| Compound | Symmetry | System | Functional | Remark | Result | experiment |
|---|---|---|---|---|---|---|
| (110)-oriented tetragonal W2GeSi3 surface | P4mm, no. 99 | - | r²SCAN | - | E_surf 2.25 J/m^2 | - |
| Hf3B4Se | P-6m2 | spin-orbit: if heavy | the Boltzmann equation for a metal (on r2SCAN's electron-phonon coupling, with PBEsol's spin-orbit correction) | - | ρph(300 K) from r2SCAN with any SOC correction 11.67 micro-ohm cm; phonon-limited resistivity at 300 K along the most conductive direction (r2SCAN, with any spin-orbit correction) 10.40 micro-ohm cm; maximum-to-minimum directional resistivity ratio from r2SCAN with any spin-orbit coupling correction 1.48; electron mean free path λ at 300 K (r2SCAN, with any SOC correction) 30.2 nm; electron mean free time in the Drude model at 300 K 38.0 fs; 300 K resistivity of 8-nm-wide square nanowires from r2SCAN, corrected for spin-orbit interaction where applicable 41.0 micro-ohm cm | - |
| orthorhombic ZnGeN2 | Pna2_1, no. 33 | - | r²SCAN | - | enthalpy of formation -0.32 eV atom⁻¹ | - |
| diopside (CaMgSi2O6) | C2/c, no. 15 | - | DD-RSH-CAM | - | computed band gap 9.25 eV | - |
| trigonal Sc4AsSe3 | P-3m1, no. 164 | spin-orbit: if heavy | r²SCAN | - | phonon-limited resistivity at 300 K along the most conductive direction (r2SCAN, with any spin-orbit correction) 26.76 micro-ohm cm; maximum-to-minimum directional resistivity ratio from r2SCAN with any spin-orbit coupling correction 2.64; phonon-limited resistivity at 77 K from the Ziman formula (r2SCAN, including any spin-orbit correction) 4.42 micro-ohm cm; relative increase in electron-phonon resistivity with temperature at 300 K in r²SCAN (spin-orbit correction included, if any) 0.372 % per K; electron transport relaxation time τtr at 300 K (Drude model, r2SCAN, incl. any SOC correction) 14.7 fs; plasma frequency ωp (r²SCAN, with any spin-orbit correction) 3.14 eV | - |
| tetragonal Cu2GaAlSe4 | I-4, no. 82 | carriers: electrons | full matrix elements in PBEsol, on HSE06's bands | - | mobility of electrons from a full-matrix-element calculation 1500 cm2/V·s | - |
| rhombohedral Ba2MgC6O6N6 | R-3, no. 148 | - | HSE | - | total magnetic moment per atom 0.00 Bohr magnetons per atom | - |
| Li4RhH4 | I4/m | spin-orbit: if heavy | anisotropic Eliashberg theory in r2SCAN | - | superconducting transition temperature from anisotropic Eliashberg theory in r2SCAN, including any correction for spin-orbit coupling 0.1 K | - |
| ZnS | P42/mnm | temperature: 300 | Boltzmann equation in the hybrid HSE06 | - | HSE06 lattice thermal conductivity κ_lat at 300 K, averaged over x, y and z 17.9 W m⁻¹ K⁻¹; smallest eigenvalue of κ_lat (HSE06, phonon BTE, T = 300 K) 15.88 W m⁻¹ K⁻¹; κph anisotropy ratio (max/min, 300 K, HSE06-BTE) 1.39; average phonon broadening relative to mode frequency at 300 K from the BTE with the HSE06 hybrid functional 1.99 %; coherence (tunnelling) conductivity normalised to total κL at 300 K (HSE06 + BTE) 0.64 % | ZnS (phase not stated): thermal conductivity = 0.26 W/(cm K) (300 K) |
| (001)-oriented tetragonal Sr3LaTi4N8 surface | P4mm, no. 99 | - | r²SCAN | - | E_surf 0.79 J/m^2 | - |
| trigonal Au10Ga2Al33N35 | P3m1, no. 156 | - | r²SCAN | - | width of the transparency window above the lowest plasmon 0.00 eV; width of the spectral range with hyperbolic behavior 0.52 eV; chroma C* 10; L* value 36; CIELAB red–green component -2; CIELAB yellow-blue coordinate b* -10 | - |
| tetragonal LiIn2PTe2 | I-4m2, no. 119 | - | HSE | - | computed band gap 1.61 eV | - |
| monoclinic Zn4Al4Sb3AsTe4 | Pm, no. 6 | - | r2SCAN+rVV10 | - | enthalpy of formation -0.41 eV atom⁻¹ | - |
| (10-11)-oriented hexagonal Ca2BeSi3 surface | P6/mmm, no. 191 | - | r²SCAN | - | E_surf 1.10 J/m^2 | - |
| Sc2CS | R-3m | - | r²SCAN | - | density 3.65 g cm⁻³; decomposition energy ΔEd (compound minus competing phases) -62 meV/atom; cohesive energy Ec 6.21 eV atom⁻¹; N(EF) 0.03 per eV per atom | - |
| monoclinic BiCuO2 | P2_1/m, no. 11 | - | r2SCAN+rVV10 | - | total magnetic moment per atom 0.00 Bohr magnetons per atom | - |
| Si5As6H2 | I-43m | - | a learned potential, harmonic, on a structure that the potential relaxed and DFT didn't | - | lowest zone-center optical phonon frequency (MLIP, imaginary shown as negative) 55 cm-1; highest Γ-point phonon frequency without LO-TO splitting (machine-learning potential) 2186 cm-1; minimum phonon frequency over cell-doubling q-points with a machine-learned interatomic potential (negative values denote imaginary frequencies) 34 cm-1; MLIP minimum phonon frequency ω_min (negative if imaginary, otherwise 0) 0 cm-1; highest phonon frequency from a machine-learned interatomic potential 2188 cm-1; average vibrational frequency calculated with a machine-learned force field 378 cm-1 | - |
| hexagonal Hf2SiSe | P6_3/mmc, no. 194 | - | GGA-PBEsol | - | density 10.03 g cm⁻³; decomposition energy ΔEd (compound minus competing phases) 293 meV/atom; N(EF) 0.39 per eV per atom | - |
| trigonal CdGaAsSe | P3m1, no. 156 | - | r²SCAN | - | density 5.47 g cm⁻³; decomposition energy ΔEd (compound minus competing phases) 50 meV/atom; cohesive energy Ec 2.89 eV atom⁻¹ | - |
| (10-17)-oriented rhombohedral HfTi2Nb4Mo surface | R-3m, no. 166 | - | GGA-PBEsol | - | E_surf 2.32 J/m^2 | - |
| HfGeTe4 | Pm | temperature: 300 | r2SCAN+rVV10 | - | average lattice thermal conductivity κL at 300 K without isotope scattering (Boltzmann transport equation, r2SCAN) 2.70 W m⁻¹ K⁻¹; proportion of heat-carrying phonon scattering due to four-phonon interactions in an r2SCAN BTE calculation at 300 K 4.5 %; phonon mean free path at which the normalized cumulative κL reaches 0.5 (BTE with r2SCAN, T = 300 K) 44.0 nm | - |
| rhombohedral BiInGe2Te6 | R3, no. 146 | - | r2SCAN+rVV10 | - | enthalpy of formation -0.23 eV atom⁻¹ | - |
| rhombohedral Tl4CaO3 | R-3m, no. 166 | - | r²SCAN | - | density 8.86 g cm⁻³; decomposition energy ΔEd (compound minus competing phases) 2 meV/atom; cohesive energy Ec 3.68 eV atom⁻¹ | - |
| hexagonal Nd4NiSi3O13 | P6_3, no. 173 | - | r²SCAN | 4f moments left out; the magnetic order is undecided | largest site-resolved magnetic moment 1.71 Bohr magnetons; magnetic polarization J 0.09 T; min(E_non-FM) − EFM 0.0 meV per magnetic atom | - |
| hexagonal Mn3N | P6_322, no. 182 | - | r2SCAN, harmonic | - | highest r2SCAN phonon frequency 567 cm-1; minimum r2SCAN phonon frequency at cell-doubling zone-boundary points (negative if imaginary) 91 cm-1; high-to-low edge ratio of the lowest-lying vibrational band gap at the r2SCAN level (1 if no gap opens) 1.06; harmonic ρc_v(298 K) from r2SCAN 3.02 MJ/(m³·K) | - |
| monoclinic KVCl6 | C2/c, no. 15 | - | DD-RSH-CAM | - | computed band gap 2.68 eV | - |
| hexagonal MoO2 | P6_3/mmc, no. 194 | - | HSE | - | computed band gap 1.17 eV | - |
| rhombohedral Cu3Mo3AsS3 | R-3, no. 148 | - | r²SCAN | - | enthalpy of formation -0.38 eV atom⁻¹ | - |
| Nd2Cd5S8 | P2/m | - | r²SCAN | 4f moments left out | total magnetic moment per atom 0.00 Bohr magnetons per atom | - |
| trigonal KGaAl2SnP4 | P3m1, no. 156 | temperature: 300 | Boltzmann equation in PET-MAD, on a structure that the potential relaxed and DFT didn't | - | direction-averaged lattice thermal conductivity at 300 K from the phonon BTE with a machine-learning interatomic potential 9.31 W m⁻¹ K⁻¹; phonon thermal conductivity in the direction of highest conductivity at 300 K from Boltzmann transport calculations with an ML potential 12.61 W m⁻¹ K⁻¹; min. principal κL (300 K, BTE, MLIP) 2.71 W m⁻¹ K⁻¹; highest-to-lowest directional ratio of lattice thermal conductivity κl at 300 K obtained by solving the BTE with a machine learning potential (MLP) 4.66; κL,avg (300 K, isotopically pure, BTE, MLIP) 9.67 W m⁻¹ K⁻¹; mode-averaged relative phonon linewidth ⟨Γ/ω⟩ (MLFF + BTE, 300 K) 0.68 % | - |
| Ba2Y2Sc2HfRu2As2O8 | I4/mmm | - | LDA | - | density 7.33 g cm⁻³; decomposition energy ΔEd (compound minus competing phases) 41 meV/atom; N(EF) 0.21 per eV per atom | - |
| (111)-oriented cubic LiMg2Ag surface | Fm-3m, no. 225 | - | r²SCAN | - | work function 3.14 eV | - |